Compound	Case	Theory	Remark	Result
Ru(0001)-(2×2)-O (0.25 ML, hcp sites)	reaction Hf(MeCp)2Me(OMe) → Hf(MeCp)2(OMe)* + Me* (Hf(MeCp)2Me(OMe) = methoxo(methyl)bis(methylcyclopentadienyl)hafnium), 1.01 nm² of surface per supercell	r2SCAN+rVV10	crowded by its periodic images	transition-state Bader charge of the reacting Ru atom 0.21 e; transition-state Bader charge of the reacting Hf atom 2.31 e; transition-state Bader charge of the reacting C atom -0.47 e
OH-terminated monoclinic HfO₂(1̄11) (2.3 terminal and 2.3 bridging OH nm⁻²)	HfCl4 adsorbed on a full inhibitor layer of aniline (bound by aniline + OH* → C6H6N* + H2O; 4.6 per nm²), less one molecule per cell,, 1.31 nm² of surface per supercell	ωB97M-V//r2SCAN+rVV10	not checked against measurements	molecular adsorption energy (negative if bound) -0.76 eV
methylated amorphous SiO2 (a model of SiOCH), with 2.8 Si-CH3 and 1.4 OH per nm², carrying the product of O-H* + Ru(acac)2(CO)2 → O-Ru(acac)(CO)2* + Hacac	H2 adsorbed, 1.45 nm² supercell, gas pressure 10 Pa	transition-state theory on HSE06-D3(BJ)//r2SCAN+rVV10	not checked against measurements; one patch of a glass that a learned potential made; the slab may have a lower form	log10 of the equilibrium site occupancy (fraction of sites) by the intact molecule at 250 °C, neglecting reactions -7.7
pristine TiN(100)	reaction C2F3O2* → C2F3O* + O* at a full inhibitor layer of CF3COOH (bound by CF3COOH → C2O2F3* + ½ H2; 5.6 per nm²), 1.78 nm² of surface per supercell	transition-state theory on rev-vdW-DF2//r2SCAN+rVV10	r2SCAN+rVV10 missed its lab check on layers' densities and losses; faster ways of decomposing weren't searched; the loss may only thin the layer; the product can fall back, so it assumes a further step that takes 1 s; the products may lie far above their lowest places; with estimated vibrations	log10 of the net rate per site in s⁻¹ at 150 °C, ignoring competing reactions -29.0; log10 of the net rate per site in s⁻¹ at 250 °C, ignoring competing reactions -23.5; log10 of the net rate per site in s⁻¹ at 350 °C, ignoring competing reactions -19.8; log10 of the net rate per site in s⁻¹ at 450 °C, ignoring competing reactions -17.1